Calculated properties

At the r²SCAN level, Ga2Zn2La [I4/mmm] shows a plasma frequency of 5.06 eV, a rms Fermi velocity of 8.55 ×10⁵ m/s, a resistivity times mean free path of 17.1 ×10⁻¹⁶ Ω m², a lowest plasma frequency of 4.85 eV, a highest plasma frequency of 5.15 eV and a resistivity times mean free path along best axis of 16.6 ×10⁻¹⁶ Ω m². At the r2SCAN+U level, V6O7F5 [C2] shows a plasma frequency of 0.29 eV, a rms Fermi velocity of 0.49 ×10⁵ m/s, a resistivity times mean free path of 306 ×10⁻¹⁶ Ω m², a lowest plasma frequency of 0.22 eV, a highest plasma frequency of 0.38 eV and a resistivity times mean free path along best axis of 195 ×10⁻¹⁶ Ω m². According to r²SCAN, Au3CsSi [C2/m] has a plasma frequency of 3.12 eV, a rms Fermi velocity of 6.66 ×10⁵ m/s, a resistivity times mean free path of 36.2 ×10⁻¹⁶ Ω m², a lowest plasma frequency of 1.55 eV, a highest plasma frequency of 4.41 eV and a resistivity times mean free path along best axis of 20.2 ×10⁻¹⁶ Ω m². At the r²SCAN level, GaMgSc [P63/mmc] shows a plasma frequency of 3.28 eV, a rms Fermi velocity of 3.50 ×10⁵ m/s, a resistivity times mean free path of 19.4 ×10⁻¹⁶ Ω m², a lowest plasma frequency of 2.92 eV, a highest plasma frequency of 3.44 eV and a resistivity times mean free path along best axis of 19.1 ×10⁻¹⁶ Ω m². At the r2SCAN+rVV10 level, La4Sb2O [I4/mmm] shows a plasma frequency of 2.88 eV, a rms Fermi velocity of 3.57 ×10⁵ m/s, a resistivity times mean free path of 23.3 ×10⁻¹⁶ Ω m², a lowest plasma frequency of 2.26 eV, a highest plasma frequency of 3.15 eV and a resistivity times mean free path along best axis of 20.9 ×10⁻¹⁶ Ω m². At the r²SCAN level, Y2CeLaN4 [P2/m] shows a plasma frequency of 2.12 eV, a rms Fermi velocity of 2.64 ×10⁵ m/s, a resistivity times mean free path of 42.6 ×10⁻¹⁶ Ω m², a lowest plasma frequency of 2.07 eV, a highest plasma frequency of 2.17 eV and a resistivity times mean free path along best axis of 36.7 ×10⁻¹⁶ Ω m². At the r²SCAN level, Pt2MoV [P4/mmm] shows a plasma frequency of 4.91 eV, a rms Fermi velocity of 4.40 ×10⁵ m/s, a resistivity times mean free path of 10.6 ×10⁻¹⁶ Ω m², a lowest plasma frequency of 4.61 eV, a highest plasma frequency of 5.46 eV and a resistivity times mean free path along best axis of 9.71 ×10⁻¹⁶ Ω m². According to r²SCAN, Hf3C2N [P-3m1] has a plasma frequency of 5.49 eV, a rms Fermi velocity of 9.86 ×10⁵ m/s, a resistivity times mean free path of 16.2 ×10⁻¹⁶ Ω m², a lowest plasma frequency of 4.27 eV, a highest plasma frequency of 6.00 eV and a resistivity times mean free path along best axis of 13.5 ×10⁻¹⁶ Ω m². According to r²SCAN, tongbaite (Cr3C2) has a plasma frequency of 2.36 eV, a rms Fermi velocity of 2.27 ×10⁵ m/s, a resistivity times mean free path of 20.4 ×10⁻¹⁶ Ω m², a lowest plasma frequency of 1.01 eV, a highest plasma frequency of 3.72 eV and a resistivity times mean free path along best axis of 8.31 ×10⁻¹⁶ Ω m². According to r²SCAN, ZnRhSc [Cmcm] has a plasma frequency of 4.62 eV, a rms Fermi velocity of 4.99 ×10⁵ m/s, a resistivity times mean free path of 12.4 ×10⁻¹⁶ Ω m², a lowest plasma frequency of 3.81 eV, a highest plasma frequency of 5.14 eV and a resistivity times mean free path along best axis of 10.7 ×10⁻¹⁶ Ω m². At the r²SCAN level, WNb [Fd-3m] shows a plasma frequency of 7.96 eV, a rms Fermi velocity of 7.86 ×10⁵ m/s and a resistivity times mean free path of 6.76 ×10⁻¹⁶ Ω m². At the r²SCAN level, BaPtGa6 [P4/mmm] shows a plasma frequency of 4.88 eV, a rms Fermi velocity of 8.21 ×10⁵ m/s, a resistivity times mean free path of 17.6 ×10⁻¹⁶ Ω m², a lowest plasma frequency of 3.08 eV, a highest plasma frequency of 5.57 eV and a resistivity times mean free path along best axis of 13.7 ×10⁻¹⁶ Ω m². According to r²SCAN, Ni17Ca5Ge8 [Amm2] has a plasma frequency of 2.44 eV, a rms Fermi velocity of 2.48 ×10⁵ m/s, a resistivity times mean free path of 22.5 ×10⁻¹⁶ Ω m², a lowest plasma frequency of 1.50 eV, a highest plasma frequency of 3.23 eV and a resistivity times mean free path along best axis of 12.9 ×10⁻¹⁶ Ω m². According to r²SCAN, CoNdSi2 [Cmcm] has a plasma frequency of 4.40 eV, a rms Fermi velocity of 5.27 ×10⁵ m/s, a resistivity times mean free path of 13.7 ×10⁻¹⁶ Ω m², a lowest plasma frequency of 2.62 eV, a highest plasma frequency of 5.41 eV and a resistivity times mean free path along best axis of 9.29 ×10⁻¹⁶ Ω m². According to r²SCAN, PtIrFe2 [P4/mmm] has a plasma frequency of 4.47 eV, a rms Fermi velocity of 4.44 ×10⁵ m/s, a resistivity times mean free path of 11.8 ×10⁻¹⁶ Ω m², a lowest plasma frequency of 3.58 eV, a highest plasma frequency of 5.85 eV and a resistivity times mean free path along best axis of 6.92 ×10⁻¹⁶ Ω m². According to r²SCAN, BaMgAg [Pnma] has a plasma frequency of 3.12 eV, a rms Fermi velocity of 3.84 ×10⁵ m/s, a resistivity times mean free path of 21.9 ×10⁻¹⁶ Ω m², a lowest plasma frequency of 2.40 eV, a highest plasma frequency of 3.86 eV and a resistivity times mean free path along best axis of 14.7 ×10⁻¹⁶ Ω m².